DFT results

Formula, Space group, Case, Method, Remark, Result, observed
hcp elemental iron, -, "(0001) biaxial strain, ε = +1%", GGA-PBEsol, -, cell parameter a 2.451 Å; c-axis length 3.820 Å; mass density 9.330 g/cm3; ⟨d_NN⟩ 2.377 Å; shortest bond length from Fe to its first coordination sphere 2.377 Å; largest Fe–ligand distance in the first coordination shell 2.451 Å, "unstrained Fe (bcc, Im-3m): density 7.85 g/cm³ (298 K)"
TiNbC2, P4/mmm, -, PW91, -, D(E) averaged from about 0.2 eV below to about 0.2 eV above E_F 0.326 states/eV per atom; avg. Fermi velocity v_F 6.140 10⁵ m/s, -
tetragonal Sn₂Pb₃Se₂Te₃, No. 107, +1.5% uniaxial strain parallel to [110], GGA-PBEsol, doubtful: the gap is so narrow that the bands may be inverted, m_e* 0.53 m₀, -
trigonal CrSSe, No. 156, "(0001) plane strained biaxially by -4.5%, remaining dimensions unchanged", LDA, -, D(E) averaged from about 0.2 eV below to about 0.2 eV above E_F 0.727 states/eV per atom; avg. Fermi velocity v_F 2.862 10⁵ m/s; spin polarization near the Fermi level 60.55 %; highest spin magnetic moment among all atomic sites 2.075 μB, -